Simulation summary

1T-NbS2 (P-3m1) by rVV10 -> density of electronic states g(E) within roughly 0.4 eV on either side of the Fermi level 0.558 states/eV per atom, Γ-point frequency of the computational cell's topmost phonon branch 376.2 cm⁻¹
TaScLu5O12 (P1, #1) by r2SCAN (remark: doubtful: the average over energy may be far from the value at the Fermi level itself, and can even change the other way) -> density of electronic states g(E) within roughly 0.4 eV on either side of the Fermi level 0.524 states/eV per atom
Y6Pd2LiAg3 (I4mm) by HSE06 -> density of electronic states g(E) within roughly 0.4 eV on either side of the Fermi level 0.588 states/eV per atom
Pt4Ru2Sc5Zr (I4/mmm, #139) by PBEsol -> density of electronic states g(E) within roughly 0.4 eV on either side of the Fermi level 0.569 states/eV per atom, Γ-point frequency of the computational cell's topmost phonon branch 319.8 cm⁻¹, excess enthalpy over a mechanical mixture of P4/mmm Sc3RuPt2 and P4/mmm Zr3RuPt2 20.85 meV per atom
NbMo5W2 (P-4m2) by WC -> density of electronic states g(E) within roughly 0.4 eV on either side of the Fermi level 0.675 states/eV per atom
Ba2Ga3Si3In2 (C2, #5) by WC -> density of electronic states g(E) within roughly 0.4 eV on either side of the Fermi level 0.336 states/eV per atom
Ir3Ru2NiSc6 (C2/m, #12), ε = +3% along [010], all other strain components zero by PBEsol -> density of electronic states g(E) within roughly 0.4 eV on either side of the Fermi level 0.369 states/eV per atom, E_strained − E_unstrained 11.70 meV per atom, stress along the uniaxial loading direction (positive for tension) 7.499 GPa
Zr6InGa2N3 (C2/m), on the lattice of Zr6AlGa2N3 by r2SCAN -> density of electronic states g(E) within roughly 0.4 eV on either side of the Fermi level 0.372 states/eV per atom
Bi3GaIn2Cd3S3 (Cm, #8), lattice parameters set to Cd3In2GaSb3S3 values by HSE06 -> density of electronic states g(E) within roughly 0.4 eV on either side of the Fermi level 0.044 states/eV per atom
AlW (P-1, #2) by HSE12s -> density of electronic states g(E) within roughly 0.4 eV on either side of the Fermi level 0.380 states/eV per atom
YTiB4 (Pmmm), 1 + 1 superlattice by MS2 -> density of electronic states g(E) within roughly 0.4 eV on either side of the Fermi level 0.227 states/eV per atom
Ta2La5O12 (C2/m, #12) by HLE17 (remark: doubtful: a missing or small moment may come from starting with too little spin, or none) -> density of electronic states g(E) within roughly 0.4 eV on either side of the Fermi level 0.876 states/eV per atom
W4Si7Ge (Imm2, #44) by vdW-DF3-opt1 -> density of electronic states g(E) within roughly 0.4 eV on either side of the Fermi level 0.148 states/eV per atom, excess enthalpy over a mechanical mixture of I4/mmm WSi2 and I4/mmm WGe2 8.010 meV per atom
ZnAg2SiS2Te2 (Fmm2, #42) by PBEsol -> density of electronic states g(E) within roughly 0.4 eV on either side of the Fermi level 0.082 states/eV per atom
La4Zr4Bi3Pb (I4mm) by r2SCAN -> density of electronic states g(E) within roughly 0.4 eV on either side of the Fermi level 0.948 states/eV per atom, Γ-point frequency of the computational cell's topmost phonon branch 195.5 cm⁻¹, excess enthalpy over a mechanical mixture of P4/nmm LaZrBi and P4/nmm LaZrPb -2.141 meV per atom
Ni3Nb (Fmmm, #69) by LDA -> density of electronic states g(E) within roughly 0.4 eV on either side of the Fermi level 0.500 states/eV per atom